Simulation summary

Zr4TiIn5 (space group P4/mmm), neutral Ti vacancy, 40-atom cell
functional: DFT-PBEsol
electronic density of states near the Fermi level (within about 0.4 eV): 0.681 states/eV per atom

WMoCuAl5 (space group P4/mmm), neutral Al-on-W antisite, 32-atom cell
functional: DFT-PBEsol
electronic density of states near the Fermi level (within about 0.4 eV): 0.339 states/eV per atom

hexagonal AsKRb2 (space group #194)
functional: DFT-PBEsol
electronic density of states near the Fermi level (within about 0.4 eV): 0.776 states/eV per atom

monoclinic NbS3SeSn (space group #6)
functional: LAK
electronic density of states near the Fermi level (within about 0.4 eV): 0.365 states/eV per atom

tetragonal Co2NiW (space group #123), V(Co)^0 center, 32-site supercell
functional: DFT-PBEsol
electronic density of states near the Fermi level (within about 0.4 eV): 0.865 states/eV per atom

rhombohedral BaCu2Ni (space group #166), Zn(Cu) center, 1 of 16 replaced
functional: vdW-DF2
electronic density of states near the Fermi level (within about 0.4 eV): 0.642 states/eV per atom

TiHf2TaSe8 (space group C2/m)
functional: vdW-DF-cx
electronic density of states near the Fermi level (within about 0.4 eV): 0.371 states/eV per atom

rhombohedral CaIn4MnS8 (space group #160), Ga(In) center (4-fold site), 1 of 8 replaced
functional: DFT-PBEsol
remark: not the ground state
electronic density of states near the Fermi level (within about 0.4 eV): 0.150 states/eV per atom
spin polarization near E_F: 64.05 %
net magnetic moment of the simulation cell (spin only): 9.71 μ_B
maximum spin magnetic moment on a single atom: 4.168 μ_B

monoclinic Pt4Sr3Y2 (space group #12)
functional: SG4
electronic density of states near the Fermi level (within about 0.4 eV): 0.562 states/eV per atom

orthorhombic MnO8RuSr4 (space group #65), N(O) center (next to 1 Mn), 1 of 16 replaced
functional: DFT-HSE06
remark: not the ground state
electronic density of states near the Fermi level (within about 0.4 eV): 0.059 states/eV per atom
net magnetic moment of the simulation cell (spin only): 12.04 μ_B
maximum spin magnetic moment on a single atom: 3.050 μ_B

tetragonal MgMnSn (space group #129), As(Sn) center, 1 of 8 replaced
functional: DFT-HSE06
electronic density of states near the Fermi level (within about 0.4 eV): 0.279 states/eV per atom
spin polarization near E_F: -20.41 %
net magnetic moment of the simulation cell (spin only): 33.34 μ_B
maximum spin magnetic moment on a single atom: 4.363 μ_B

trigonal Al8Ca3Y (space group #156)
functional: DFT (LDA)
electronic density of states near the Fermi level (within about 0.4 eV): 0.533 states/eV per atom

tetragonal MnNi2Zn (space group #123), Mo(Mn) center, 1 of 8 replaced
functional: AM05
electronic density of states near the Fermi level (within about 0.4 eV): 0.620 states/eV per atom
spin polarization near E_F: -13.95 %
net magnetic moment of the simulation cell (spin only): 33.02 μ_B
maximum spin magnetic moment on a single atom: 3.473 μ_B

orthorhombic Cu3GeLa2 (space group #69), V(Cu)^0 center (site 2 of 2), 36-site supercell
functional: rev-vdW-DF2
electronic density of states near the Fermi level (within about 0.4 eV): 0.711 states/eV per atom

hexagonal As2AuBa2Cu (space group #187)
functional: r2SCAN+SOC
electronic density of states near the Fermi level (within about 0.4 eV): 0.129 states/eV per atom

hexagonal Co6IrNi (space group #187)
functional: DFT-PBEsol
electronic density of states near the Fermi level (within about 0.4 eV): 1.090 states/eV per atom
spin polarization near E_F: -23.38 %
maximum spin magnetic moment on a single atom: 1.623 μ_B

orthorhombic Ga4PdPt3Y2 (space group #21), Ge(Ga) center (site 2 of 3), 1 of 12 replaced
functional: DFT-PBEsol
electronic density of states near the Fermi level (within about 0.4 eV): 0.514 states/eV per atom

rhombohedral CaGa2Ru (space group #166), Ir(Ru) center, 1 of 8 replaced
functional: DFT-r2SCAN
electronic density of states near the Fermi level (within about 0.4 eV): 0.434 states/eV per atom

trigonal HfN4TiZr2 (space group #156), Ta(Zr) center (site 2 of 2), 1 of 8 replaced
functional: DFT-HSE06
electronic density of states near the Fermi level (within about 0.4 eV): 0.226 states/eV per atom

CsCl-type MnNi
functional: DFT-r2SCAN
electronic density of states near the Fermi level (within about 0.4 eV): 0.490 states/eV per atom
spin polarization near E_F: -37.23 %
maximum spin magnetic moment on a single atom: 3.857 μ_B

tetragonal CHf2InTi (space group #123)
functional: DFT-HSE06
electronic density of states near the Fermi level (within about 0.4 eV): 0.502 states/eV per atom

filled skutterudite As12PrRu4
functional: DFT-PBEsol
electronic density of states near the Fermi level (within about 0.4 eV): 0.760 states/eV per atom
spin polarization near E_F: 46.97 %
maximum spin magnetic moment on a single atom: 1.873 μ_B

monoclinic Mn6N (space group #12), C(i)^0 center, 28-site supercell
functional: DFT-PBEsol
electronic density of states near the Fermi level (within about 0.4 eV): 1.140 states/eV per atom

tetragonal Al4HfNi2Zn (space group #139), Ti(Hf) center, 1 of 4 replaced
functional: DFT-r2SCAN
electronic density of states near the Fermi level (within about 0.4 eV): 0.376 states/eV per atom